Compound; Space group; Case; Functional; Remark; Result; expt.
ZrMnCu2Te4; Fmm2, orthorhombic; -; DFT-HSE06; -; mean electron mass 0.48 electron masses; -
Li2RbSbBr6; R-3, rhombohedral; ε_biax = -1.6% in the (0001) plane; DFT (LDA); -; calculated band gap 2.88 eV; -
Be4MgS2Se3; R3m, rhombohedral; -; DFT-PBEsol; -; mean electron mass 0.38 electron masses; -
Al2GaP2N; Imm2, orthorhombic; -; DFT-PBEsol; -; "hole mass (harmonic mean over directions) 0.314 m_e; shear modulus (Hill average) 55.60 GPa; Young's modulus (Hill average) 142.3 GPa; Poisson's ratio (Hill average) 0.280; Vickers hardness (empirical estimate) 8.395 GPa"; -
Ga2In; Fd-3m, cubic; -; PET-OMAD-S (machine-learned potential); -; energy of formation 0.05 eV per atom; -
MoCs2F5; P4/mmm, tetragonal; ε_biax = +0.75% in the (001) plane; r²SCAN+D3(BJ)-ATM; not the ground state; net moment 0.38 μB per atom; -
NbVO5; P4/nmm, tetragonal; -; vdW-DF2; doubtful; mean electron mass 1.60 electron masses; -
FeNiAs; P-62m; -; SevenNet-0 (machine-learned potential); not the ground state; "elastic constant C44 8.33 GPa; Poisson's ratio (Hill average) 0.431; longitudinal speed of sound in a polycrystal 3.995 km/s; transverse speed of sound in a polycrystal 1.388 km/s; elastic Debye temperature 202.5 K"; -
LiCu3SSe; P3m1; -; DFT-HSE06; -; lowest optical phonon at the zone centre (negative if imaginary) -128.6 cm⁻¹; -
Al4InSbAs4; R3m, rhombohedral; ε_biax = +1% in the (11-20) plane; DFT-HSE06; -; calculated band gap 1.17 eV; -
V2WIn; P4/mmm; on the lattice of Ti2WIn; DFT-r2SCAN; -; "density of states within about 0.2 eV of the Fermi level 0.549 states/eV per atom; mean Fermi velocity 2.564 10⁵ m/s; spin polarisation near the Fermi level 9.94 %; largest spin moment on one atom 0.777 μB"; -
Al2GaIn2Sb5; R3m, rhombohedral; under 2 GPa pressure; GAM; doubtful: the result may have an error that comes from the set-up or the analysis; lowest optical phonon at the zone centre (negative if imaginary) 26.31 cm⁻¹; -
TiHfZrO; Immm, orthorhombic; -; vdW-DF2; -; calculated band gap 0.00 eV; -
Ge2TiNbO6; R3, rhombohedral; -; DFT-r2SCAN; -; density of states within about 0.2 eV of the Fermi level 0.473 states/eV per atom; -
Ga2S3; I41md, tetragonal; -; DFT-PBEsol; -; "mean electronic relative permittivity 5.117; long-wavelength refractive index (mean over directions) 2.262; birefringence (extraordinary less ordinary index) -0.054"; "Ga2S3 (β, monoclinic, Cc): size of the birefringence = 0.0239 (single crystal); Ga2S3 (γ, F-43m): electronic permittivity = 5.8 (298 K, infrared reflectivity)"
Nb5Fe; Cmmm; -; DFT-PBEsol; -; "density of states within about 0.2 eV of the Fermi level 0.747 states/eV per atom; shear modulus (Hill average) 67.23 GPa; Young's modulus (Hill average) 181.2 GPa; Poisson's ratio (Hill average) 0.347; longitudinal speed of sound in a polycrystal 5.689 km/s; transverse speed of sound in a polycrystal 2.750 km/s"; -
TaMnCrS6; Cm; -; DFT-PBEsol; -; "density of states within about 0.4 eV of the Fermi level 0.265 states/eV per atom; spin polarisation near the Fermi level 35.49 %; largest spin moment on one atom 3.213 μB"; -
Pd2Ta3; I4/mmm, tetragonal; -; revTPSS; -; volume 16.4 Å³ per atom; -
SnSi3; P3m1, trigonal; under 2 GPa pressure; SCAN; -; volume 22.8 Å³ per atom; -
ZrPt6Si4; P-6m2; -; DFT-PBEsol; -; volume 15.1 Å³ per atom; -
LiCsGeF6; P312, trigonal; ε_biax = +3% in the (0001) plane; HISS; -; lowest optical phonon at the zone centre (negative if imaginary) 42.70 cm⁻¹; -
Ga2SbTe2Se2; Cm, monoclinic; -; DFT-HSE06; -; volume 30.1 Å³ per atom; -
TaLi7O6; R3, rhombohedral; +1.2% axial strain in the [0001] direction; DFT-HSE06; -; calculated smallest direct gap 6.320 eV; -
Zn3CdBe4Te8; P3m1, trigonal; -; PBEsol0; -; calculated smallest direct gap 2.985 eV; -